r2SCAN run on A15 Ta3Ge finished: density of states within about 0.4 eV of the Fermi energy = 0.820 states/eV per atom
optB88-vdW run on ordered Hf0.5Ti0.5C (R-3m, rhombohedral), neutral nitrogen at an interstitial site, 28-site supercell finished: density of states within about 0.4 eV of the Fermi energy = 0.203 states/eV per atom
PBE run on ordered Hf0.5Ti0.5H (Pm, monoclinic) finished: density of states within about 0.4 eV of the Fermi energy = 0.574 states/eV per atom
PBEsol run on Pt (Fm-3m), Ni substituting for Pt, 3.7% Ni finished: density of states within about 0.4 eV of the Fermi energy = 1.550 states/eV per atom
PBEsol run on W2C (P-31m) finished: density of states within about 0.4 eV of the Fermi energy = 0.553 states/eV per atom
PBEsol run on N3 Nb2 Ta1 (P21/m, monoclinic) finished: density of states within about 0.4 eV of the Fermi energy = 0.406 states/eV per atom
PBE run on Al1 C1 Si1 Ta1 (R3m, rhombohedral), silver atom occupying an aluminum lattice site, with 14.3% silver finished: density of states within about 0.4 eV of the Fermi energy = 0.305 states/eV per atom
PBE run on C1 Nb1 Ta1 (P2/m, monoclinic), hafnium atom occupying a tantalum lattice site (site 1 of 2), substituted fraction x = 1/8 finished: density of states within about 0.4 eV of the Fermi energy = 0.412 states/eV per atom
optB88-vdW run on Co1 Ge4 Ni1 (R-3m, rhombohedral), neutral cobalt monovacancy, 24-site supercell finished: density of states within about 0.4 eV of the Fermi energy = 0.444 states/eV per atom
PBEsol run on NbMoS4 (P-6m2), neutral Mo vacancy, 24-atom cell finished: density of states within about 0.4 eV of the Fermi energy = 0.713 states/eV per atom
LDA run on Pt1 Se1 (P42/mmc, tetragonal) finished: density of states within about 0.4 eV of the Fermi energy = 0.371 states/eV per atom
MS2 run on cubic Laves phase TiCo2 finished: density of states within about 0.4 eV of the Fermi energy = 1.288 states/eV per atom